Calculated properties

GaLaSn (Cmcm) by r²SCAN+rVV10 → calculated density 6.43 g/cm³, energy above the lowest-energy combination of other phases 282 meV/atom, atomization energy per atom 4.10 eV/atom, density of states at the Fermi level 0.93 per eV per atom
N5TaY4 (I4) by DFT (r2SCAN) → net spin moment 0.00 μ_B/atom
MgZr2 (R-3m) by DFT (r2SCAN) → electrical resistivity due to phonon scattering at 300 K along the least resistive direction 42.17 μΩ·cm
BTe3Y4 (Cmmm) by DFT (r2SCAN) → E_f -1.30 eV/atom
orthorhombic CrVO4 (Cmcm), temperature: 300 by Boltzmann equation in PET-OMat, on a structure that the potential relaxed and DFT didn't → mean relative phonon linewidth at 300 K (BTE, machine-learning potential) 0.71 %, ratio of coherences' conductivity κC to total lattice thermal conductivity at 300 K (Boltzmann equation, machine-learned force field) 0.99 %, MLIP-BTE ratio of four-phonon to total scattering for heat-conducting modes at T = 300 K 4.2 %, Λ at κ_cum/κL = 0.5 (MLP-based phonon BTE, 300 K) 58.7 nm
Ag2BaGeS4 (I-42m) by hybrid DFT (HSE06) → theoretical direct gap Eg^dir 2.09 eV
Hf3N4Na (P63/mmc) by DFT (PBEsol) → theoretical bandgap 0.00 eV
CaCrLaO6Ti (Cm) by DFT (r2SCAN) → lowest zone-centre optical mode frequency 84 cm⁻¹
rock-salt SrTe (Fm-3m) by DFT (r2SCAN) → κL along the highest-κ direction at 300 K (r2SCAN, BTE) 9.95 W m⁻¹ K⁻¹
GaNi2Y2 (Immm) by DFT (r2SCAN) → calculated density 6.60 g/cm³, energy above the lowest-energy combination of other phases -11 meV/atom, atomization energy per atom 4.63 eV/atom, density of states at the Fermi level 0.57 per eV per atom
Ga2SeSi (I-42d) by DFT (r2SCAN) → BTE-calculated LTC along the a axis at 300 K using r2SCAN 11.76 W m⁻¹ K⁻¹, b-axis lattice thermal conductivity at 300 K from the Boltzmann transport equation with r2SCAN 11.76 W m⁻¹ K⁻¹, lattice thermal conductivity κL in the c direction at 300 K from the phonon BTE with the r2SCAN functional 10.70 W m⁻¹ K⁻¹, phonon mean-free-path at a normalised accumulated thermal conductivity of 0.5 at 300 K (Peierls–Boltzmann equation, r²SCAN) 112.3 nm, mean κ_lat at 300 K with no phonon–isotope scattering (r2SCAN phonon BTE) 11.68 W m⁻¹ K⁻¹, proportion of heat-carrying phonon scattering due to four-phonon interactions in an r2SCAN BTE calculation at 300 K 9.3 %
Mg3Se4Zn (P-43m) by DFT (r2SCAN) → calculated density 3.71 g/cm³, energy above the lowest-energy combination of other phases 16 meV/atom, atomization energy per atom 3.39 eV/atom
CsSb2S4 (P-1) by Boltzmann equation in r²SCAN+rVV10 → relative coherence contribution to the lattice thermal conductivity at 300 K (BTE, r2SCAN) 17.39 %, ratio of largest to smallest principal lattice thermal conductivity at 300 K from the phonon Boltzmann equation at the r²SCAN level 2.49, worst-direction phonon thermal conductivity kph at 300 K (Boltzmann transport, r2SCAN) 0.56 W m⁻¹ K⁻¹, average phonon broadening relative to mode frequency at 300 K from the BTE with the r2SCAN functional 4.23 %, κl,avg (300 K, phonon BTE, r2SCAN) 0.98 W m⁻¹ K⁻¹
B2 FeCo (Pm-3m) by OFR2 → E_f -0.11 eV/atom
As4Ni4Zr3 (Pm) by DFT (PBEsol) → net spin moment 0.00 μ_B/atom
KSbSn (P63mc) by hybrid DFT (HSE06) → net spin moment 0.00 μ_B/atom